{"formula": "first transition state for Ge-O bond cleavage by HF with H3O⁺ in the GeO2 cluster model GeCl3-OGeH3 in water", "case": "3 further explicit waters, etchant at 1 mol/L, its parts already together, associative path; at this point: Ge-F forms and H transfer", "xc": "B3LYP-D4/C-PCM", "Ge-O bond distance (bond to the leaving group) [angstrom]": 1.760, "magnitude of the imaginary frequency ν‡ [1/cm]": 168, "germanium–fluorine separation along the forming bond [angstrom]": 2.412, "entering group–reaction centre–leaving group angle [deg]": 79}